Calculated properties

We ran r2SCAN ΔSCF on a pair made of S on a lattice site and S on a lattice site in Si-I (charge 0, atom: S with 3 Si at 2.30 to 2.31 Å, part of the defect) (remark: such values missed their lab check, which had only other elements; one k-point can split like atoms by about 0.3 eV) and found that its S 2p BE shift due to initial-state effects, relative to the S-on-Si defect at q = 0 is -0.67 eV. When dissociation of adsorbed CHC into C2* and H* on Si-terminated NbSi2(10-12) is calculated with rev-vdW-DF2, the C–H distance in the transition state, breaking bond is 1.58 angstrom, the imaginary frequency of the transition state (magnitude, rigid slab) is 1058 1/cm, the transition-state net Bader charge of the adsorbate is -2.48 e and the change in forward activation energy on including zero-point energy is -0.19 eV. We ran LAK + defect scattering theory on off-center O on Si's site in CaSi2 in R-3m (the 6c Si site whose nearest neighbor is Si at 2.43 Å) (remark: not checked against measurements; may not be converged with the cell's size) and found that its isotropic average of the dilute-limit defect resistivity per at.% is 59.9 μΩ cm per at.%. We ran RPBE + defect scattering theory on interstitial N in Ru in P63/mmc and found that its isotropic average of the dilute-limit defect resistivity per at.% is 4.84 μΩ cm per at.%. When the TiN/Al0.67Sc0.33N/TiN stack in short circuit ((0001)-oriented wurtzite film, Ti-terminated (111) electrodes) (8 cation planes thick, ordered alloy with zigzag chains of the rarer cation, at +2% biaxial strain, rock-salt TiN strained to fit the film, abrupt single-domain model) is calculated with PBEsol with a finer k-mesh on r2SCAN+rVV10 geometries (remark: the same calculation in r2SCAN+rVV10 missed its lab check; a band edge may be pinned at the Fermi level; includes any change in the interface's bonding), the electron barrier change ΔΦn upon polarization switching (away from the electrode minus toward it) is -0.93 eV. When the gas-phase abstraction pathway from SiH(CH3)3 + O to Si(CH3)3 + OH is calculated with ωB97X-D3(BJ), the d(O–H) of the new bond in the second product is 0.98 angstrom, the Mayer bond order of the new O-H bond in the second product is 0.99 and the O Hirshfeld charge (product 2) is -0.17 e. We ran optB88-vdW//r2SCAN+rVV10 on the reaction C6H6N* + H2 → aniline + H* at a full inhibitor layer of aniline (bound by aniline + OH* → C6H6N* + H2O; 3.6 per nm²) on wurtzite CoO(0001) with 5.7 bridging OH per nm² (a model of native cobalt oxide) (supercell area of 1.40 nm²) (remark: r2SCAN+rVV10 missed its lab check on layers' densities and losses; includes a rearrangement of the surface; the reference surface relaxed to a lower form; the surface rearranged as it relaxed; this method nearly closes the oxide's gap) and found that its activation energy from the adsorbed state is 0.60 eV. When face-centered cubic Ir is calculated with PBEsol + Boltzmann transport with electron-phonon scattering, the ρph(295 K) is 4.26 uOhm cm and the carrier mean free path of the electrons at 295 K, as the ρλ product over the electron-phonon resistivity is 8.64 nm. When a pair made of substitutional Ge on the Al site and the O vacancy in α-Al2O3 in R-3c (charge 0, spin 1/2, about C1 symmetry, nucleus: O with 4 Al at 1.85 to 1.97 Å, 3.91 Å from the atom with the most spin) is calculated with r2SCAN on HSE06 geometries (remark: in a test radical the isotropic part was over 25% off the all-electron value), the isotropic part of the ¹⁷O hyperfine tensor is -56.1 MHz and the ¹⁷O dipolar hyperfine coupling T (A∥ = a_iso + 2T) is -5.60 MHz. When an ordered monolayer of the thiol C12H26S (R-SH → RS* + ½ H2, R = dodecyl) on pristine (111) facet of Ag (5.56 molecules/nm², 2 per cell) is calculated with optB88-vdW on rev-vdW-DF2 geometries (remark: this kind of calculation missed its lab check; without the metal adatoms that real thiolates bind; such changes were mostly too negative; noisy by about 0.05 eV), the work function shift relative to the uncoated surface is -0.90 eV. We ran r2SCAN + SOC + Boltzmann transport with a constant relaxation time on Sr3Al2Ge2 in Immm (structure optimized with r2SCAN, axes chosen so that c > b > a) (remark: the same calculation in r2SCAN missed its lab check on Hall coefficients for a constant mean free path; so anisotropic that a polycrystal's value can lie far from the mean) and found that its normal Hall coefficient at 295 K (low field along a, negative for n-type conduction) is 7.72 ×10⁻¹⁰ m³/C, its ordinary low-field Hall coefficient RH for B ∥ b at 295 K (negative for electrons) is 0.938 ×10⁻¹⁰ m³/C, its ordinary Hall coefficient R0 in the low-field limit (T = 295 K, H ∥ c, negative for electrons) is 5.77 ×10⁻¹⁰ m³/C and its ordinary RH at 295 K (low-field limit, directional average, negative if electron-like) is 4.81 ×10⁻¹⁰ m³/C. When anatase TiO2 with 1 Mg for Ti and 1 O vacancy in 12 formula units (lowest arrangement found, stress-free, space group P1) is calculated with r2SCAN+rVV10 (remark: not checked against measurements), the shortest cell length is 3.740 angstrom, the middle lattice parameter is 3.820 angstrom, the maximum lattice parameter is 9.741 angstrom, the Vf.u. is 34.80 Å³ and the largest atomic shift from an ideal position is 1.23 angstrom. When a C atom (bonded to 3 H and N; one of 6 alike) of intact adsorbed ZrCp(NMe2)3 on bare Rh(111) (coverage 1.01 per nm²) is calculated with r2SCAN on r2SCAN+rVV10 geometries, the ground-state Bader charge of C is 0.31 e, the final-state partial charge on C from Bader analysis, including the charge of the core hole is -0.79 e, the Bader electrons gained by the adsorbate upon core-hole creation (overestimates the charge transfer) is 0.60 and the peak-to-peak variation of the initial-state carbon 1s shift among like atoms is 0.07 eV. When Hf0.75Zr0.25O2 in space group Pca2₁ (No. 29) (σ = 0, Hf24Zr8O64 SQS (one configuration), homogeneous P reversal through Pbcm, O anions traversing the metal planes) is calculated with r2SCAN+rVV10 (remark: not checked against measurements), the energy barrier for polarization reversal is 157.8 meV per formula unit and the ferroelectric polarization Ps along c, half of the total reversal 2P_s is 67.8 μC/cm². We ran r2SCAN meta-GGA on an O atom (bonded to 1 In, 2 Ga and 1 Zn; 3.68 Å from the defect) at interstitial H (charge +1; as a hydroxyl; nearest metals Ga at 2.3 Å, Zn at 2.7 Å, In at 2.7 Å, Ga at 2.9 Å and In at 2.9 Å) in amorphous 1:3:2 indium-gallium-zinc oxide (remark: not checked against measurements; a learned potential made the glass; without the cell's charged background, about 0.2 eV higher per unit of positive charge; with the core hole its sign may differ) and found that its initial-state oxygen 1s core-electron binding energy minus its mean value in the film without defects is 0.69 eV and its ΔEB(O 1s, initial state) with respect to the same site in the defect-free cell is 0.03 eV. We ran PBEsol on r2SCAN geometries on substitutional Rh on the Al site in CuAl2 in I4/mcm (element-rich limits at μi = μi(pure element) or where a vacancy formation energy reaches zero, other compounds neglected) (remark: not checked against measurements) and found that its solution energy of Rh under Cu-rich conditions, relative to bulk Rh is -0.77 eV and its solution energy of Rh under Al-rich conditions, relative to bulk Rh is -0.51 eV.